Simulation summary

Q: What does r2SCAN+rVV10 give for Au2(SeO3)2(SeO4) (Cmc21)?
A: The density is 6.03 g cm⁻³, the E_hull (compound itself excluded from the hull) is 8 meV per atom and the atomization energy per atom is 3.48 eV per atom.

Task: estimate the r²SCAN result for BaTa2O6 (Fm-3m).
Answer: density 7.79 g cm⁻³, E_hull (compound itself excluded from the hull) 76 meV per atom and atomization energy per atom 7.10 eV per atom
In experiments on BaTa2O6 (hexagonal, P6/mmm), the density is 7.65 g/cm³ (experimental density).

Task: estimate the r²SCAN result for SnAg2Ba2 (C2/c).
Answer: density 6.53 g cm⁻³, E_hull (compound itself excluded from the hull) 25 meV per atom, atomization energy per atom 3.09 eV per atom and DOS at the Fermi level 0.10 per eV per atom

Task: estimate the r²SCAN result for Ta3SiC2 (P6_3/mmc).
Answer: density 12.88 g cm⁻³, E_hull (compound itself excluded from the hull) 76 meV per atom, atomization energy per atom 7.84 eV per atom and DOS at the Fermi level 0.48 per eV per atom

Task: estimate the r²SCAN result for wolframite-type TaScO4.
Answer: density 6.89 g cm⁻³, E_hull (compound itself excluded from the hull) -71 meV per atom and atomization energy per atom 7.37 eV per atom

Task: estimate the r²SCAN result for In4TiMg2 (Cmmm).
Answer: density 5.98 g cm⁻³, E_hull (compound itself excluded from the hull) 63 meV per atom, atomization energy per atom 2.66 eV per atom and DOS at the Fermi level 0.49 per eV per atom

Task: estimate the r²SCAN result for ScCoNiSi3 (I4/mmm).
Answer: density 4.90 g cm⁻³, E_hull (compound itself excluded from the hull) 50 meV per atom, atomization energy per atom 5.20 eV per atom and DOS at the Fermi level 0.40 per eV per atom

Task: estimate the r2SCAN+rVV10 result for Sn5Se4 (P21/c).
Answer: density 5.82 g cm⁻³, E_hull (compound itself excluded from the hull) 97 meV per atom and atomization energy per atom 3.45 eV per atom

Task: estimate the r²SCAN result for Ba2Ir5B4 (Fmmm).
Answer: density 12.71 g cm⁻³, E_hull (compound itself excluded from the hull) 11 meV per atom, atomization energy per atom 6.40 eV per atom and DOS at the Fermi level 0.36 per eV per atom

Q: What does r²SCAN give for CdSr3O4 (Pm-3m)?
A: The density is 5.65 g cm⁻³, the E_hull (compound itself excluded from the hull) is 39 meV per atom and the atomization energy per atom is 4.74 eV per atom.

Q: What does r²SCAN give for Ni6Pr12Sb (Im-3)?
A: The density is 6.92 g cm⁻³, the E_hull (compound itself excluded from the hull) is 7 meV per atom and the DOS at the Fermi level is 1.05 per eV per atom.

Task: estimate the r²SCAN result for In3PdSr2 (P3m1).
Answer: density 5.98 g cm⁻³, E_hull (compound itself excluded from the hull) 89 meV per atom and DOS at the Fermi level 0.53 per eV per atom

Task: estimate the r2SCAN+rVV10 result for FeSbSe (P2_1/c).
Answer: density 7.98 g cm⁻³, E_hull (compound itself excluded from the hull) 90 meV per atom and atomization energy per atom 3.63 eV per atom
Experimentally, it has a density of 7.65 g/cm³ (arsenopyrite type, 298 K, X-ray density).

Task: estimate the vdW-DF-cx result for Bi2OSe2 (P4/nmm).
Answer: density 8.26 g cm⁻³ and E_hull (compound itself excluded from the hull) 38 meV per atom

Q: What does r²SCAN give for SnIrZr (P-62m)?
A: The density is 11.55 g cm⁻³, the E_hull (compound itself excluded from the hull) is 18 meV per atom, the atomization energy per atom is 6.17 eV per atom and the DOS at the Fermi level is 0.15 per eV per atom.

Q: What does r²SCAN give for WBa3O6 (Fm-3m)?
A: The density is 6.62 g cm⁻³, the E_hull (compound itself excluded from the hull) is 106 meV per atom and the atomization energy per atom is 5.93 eV per atom.